Simulation summary

Task: estimate the r2SCAN+D3(BJ)+SOC result for a (11-20)-oriented surface of rhombohedral YSc<sub>2</sub>N (space group R-3m) (d<sub>slab</sub> = 8.1 Å).
Answer: WF 3.11 eV

Q: What does vdW-DF-cx give for a (11-20)-oriented surface of trigonal Ni<sub>2</sub>AgCuAl<sub>6</sub> (space group P3m1) (d<sub>slab</sub> = 8.2 Å) (remark: doubtful: it includes the strain energy of another functional's geometry)?
A: The surface energy γ is 1.49 J/m^2.